First-principles data

compound	system	theory	remark	result
a-TiO2 slab with 4.1 surface OH per nm²	reaction O-H* + MoO2Cl2 → O-MoO2Cl* + HCl at a full inhibitor layer of butylphosphonic acid (bound by BuPO3H2 + OH* → PC4H10O3* + H2O; 3.4 per nm²), in-plane cell area 1.46 nm²	ωB97M-V//r2SCAN+rVV10	not checked against measurements; one patch of a glass that a learned potential made; the separated products may be too high	overall reaction energy, separated reactants to separated products 1.84 eV
low-density amorphous InGaZnO4 (5.53 g/cm³)	O atom (bonded to 2 In, 1 Ga and 1 Zn; 3.69 Å from the defect) at an O vacancy (charge +2; the missing O was bonded to 1 In, 1 Ga and 2 Zn; nearest metals Ga at 2.4 Å, In at 2.5 Å, Zn at 2.5 Å, Zn at 2.8 Å and Ga at 3.2 Å)	LAK on r2SCAN geometries	such values missed their lab check; a learned potential made the glass	NQCC C_Q for ¹⁷O -2.08 MHz